Formula	Symmetry	System	Functional	Remark	Result
stannite Cu₂CdGeSe₄	-	-3.6% equibiaxial strain in (001)	DFT-r2SCAN	-	energy relative to the unstrained cell 14.35 meV/atom; mean in-plane stress, positive in tension -2.842 GPa
TaNbAs4	Cm	+3% uniaxial strain along [001], other dimensions held	HISS+SOC	-	energy relative to the unstrained cell 14.80 meV/atom; uniaxial stress, positive in tension 8.635 GPa
Janus SnSSe	P3m1	+1% uniaxial strain along [11-20]	r2SCAN+D3(BJ)	-	energy relative to the unstrained cell 0.801 meV/atom; uniaxial stress, positive in tension 1.064 GPa
beta-PbO₂	P4₂/mnm	-0.75% [100] uniaxial strain	SOGGA	-	energy relative to the unstrained cell 0.126 meV/atom; uniaxial stress, positive in tension -0.351 GPa
B20 CoSi	P2₁3	uniaxial [111] strain of +3%, laterally clamped	MACE-MPA-0 (machine-learned potential)	-	energy relative to the unstrained cell 12.00 meV/atom; uniaxial stress, positive in tension 11.37 GPa
Rb₂TeO₃	P321	-1.5% equibiaxial strain in (0001)	r2SCAN-L	-	energy relative to the unstrained cell 2.355 meV/atom; mean in-plane stress, positive in tension -0.911 GPa
ordered AlAs₀.₆Sb₀.₄	Imm2	+3% (001) biaxial strain, out-of-plane dimension fixed	SCAN	-	energy relative to the unstrained cell 19.99 meV/atom; mean in-plane stress, positive in tension 4.014 GPa
chalcopyrite CdSnP2	I-42d	+6.75% shear strain between [001] and [100]	MACE-MPA-0 (machine-learned potential)	-	energy relative to the unstrained cell 10.29 meV/atom; shear stress 1.866 GPa
FeSi	Pm-3m	+2% biaxial strain in the (111) plane	PET-MAD-S 1.6 (machine-learned potential)	-	energy relative to the unstrained cell 11.88 meV/atom; mean in-plane stress, positive in tension 9.059 GPa
MgAu2F8	C2/m	-4.5% biaxial strain in the (001) plane	rVV10	-	energy relative to the unstrained cell 28.03 meV/atom; mean in-plane stress, positive in tension -7.907 GPa
MgPb₅SSe₅	P2/m	+1.5% equibiaxial strain in (001)	DFT-r2SCAN	-	energy relative to the unstrained cell 2.830 meV/atom; mean in-plane stress, positive in tension 1.084 GPa
In3AlP3As	Amm2	+2.4% biaxial strain in the (010) plane	CHGNet 0.3.0 (machine-learned potential)	-	energy relative to the unstrained cell 3.853 meV/atom; mean in-plane stress, positive in tension 1.080 GPa
NaCuHgSnSe4	I-4	+2.4% biaxial strain in the (110) plane	r2SCAN+rVV10	-	energy relative to the unstrained cell 7.675 meV/atom; mean in-plane stress, positive in tension 1.887 GPa
antiperovskite Sr3PbO	Pm-3m	+1% biaxial strain in the (110) plane	DFT-r2SCAN	-	energy relative to the unstrained cell 1.906 meV/atom; mean in-plane stress, positive in tension 1.081 GPa
Sr₂AsCl	R3̄m	+1% equibiaxial strain in (0001)	DFT-PBEsol	-	energy relative to the unstrained cell 1.227 meV/atom; mean in-plane stress, positive in tension 0.646 GPa
SrCu3O4	Cmmm	-1.5% uniaxial strain along [010]	DFT-PBEsol	doubtful	energy relative to the unstrained cell 2.191 meV/atom; uniaxial stress, positive in tension -3.550 GPa
MgZnO2	P3m1	-2% biaxial strain in the (0001) plane	PET-OMat-S (machine-learned potential)	-	energy relative to the unstrained cell 6.328 meV/atom; mean in-plane stress, positive in tension -4.310 GPa
BaSr5SSe3Te2	Cm	-1.6% uniaxial strain along [100]	SOGGA	-	energy relative to the unstrained cell 2.199 meV/atom; uniaxial stress, positive in tension -1.386 GPa
ordered Pb₂CdSe₂.₅Te₀.₅	P3̄m1	+0.75% equibiaxial strain in (0001)	PET-MAD-S 1.6 (machine-learned potential)	-	energy relative to the unstrained cell 0.664 meV/atom; mean in-plane stress, positive in tension 0.511 GPa
α-quartz SiO2	P3221	+1.5% uniaxial strain along [0001]	PET-OMat-S+D3(BJ) (machine-learned potential)	-	energy relative to the unstrained cell 0.881 meV/atom; uniaxial stress, positive in tension 1.490 GPa
h-MgO	P6₃/mmc	+0.75% equibiaxial strain in (112̄0)	DFT-r2SCAN	-	energy relative to the unstrained cell 0.696 meV/atom; mean in-plane stress, positive in tension 1.531 GPa
Sn₄Ge₇Si	P3m1	-3% (0001) biaxial strain, out-of-plane dimension fixed	GFN1-xTB (tight binding)	-	energy relative to the unstrained cell 22.09 meV/atom; mean in-plane stress, positive in tension -4.583 GPa
ordered Si₀.₁₂₅Ge₀.₈₇₅	P4̄m2	uniaxial [110] strain of -3%, laterally clamped	Tersoff (force field)	-	energy relative to the unstrained cell 8.972 meV/atom; uniaxial stress, positive in tension -4.359 GPa
Cs₃Ag₂Cl₂Br₃	I4/mmm	uniaxial [110] strain of +2%, laterally clamped	r2SCAN+SOC	-	energy relative to the unstrained cell 1.637 meV/atom; uniaxial stress, positive in tension 0.677 GPa
ordered MgS₀.₄Te₀.₆	I4̄m2	shear strain of +5.4% between the [110] and [001] directions	DFT (LDA)	-	energy relative to the unstrained cell 4.657 meV/atom; shear stress 0.987 GPa
β1-Cu3Al	Fm-3m	-1% biaxial strain in the (111) plane	PET-OMat-S (machine-learned potential)	-	energy relative to the unstrained cell 2.405 meV/atom; mean in-plane stress, positive in tension -3.175 GPa
Pb2Cd2SSe3	Pm	+3.6% shear strain between [001] and [010]	DFT-r2SCAN	-	energy relative to the unstrained cell 2.254 meV/atom; shear stress 0.787 GPa
CdSiN2	I-42d	-2.4% biaxial strain in the (001) plane	DFT (LDA)	-	energy relative to the unstrained cell 9.969 meV/atom; mean in-plane stress, positive in tension -6.017 GPa
Pb₇Sn₃	C2/m	+2% (001) biaxial strain, out-of-plane dimension fixed	DFT-PBEsol	doubtful	energy relative to the unstrained cell 8.210 meV/atom
BeZnSe₂	P4̄m2	+1% [001] uniaxial strain	DFT-r2SCAN	-	energy relative to the unstrained cell 0.440 meV/atom; uniaxial stress, positive in tension 0.754 GPa
NaLaRuH₆	F4̄3m	shear strain of +2.25% between the [001] and [110] directions	PET-OMAD-S (machine-learned potential)	-	energy relative to the unstrained cell 0.281 meV/atom; shear stress 0.506 GPa
AlSb	P42/mnm	-0.5% uniaxial strain along [110]	DFT-r2SCAN	-	energy relative to the unstrained cell 0.124 meV/atom; uniaxial stress, positive in tension -0.255 GPa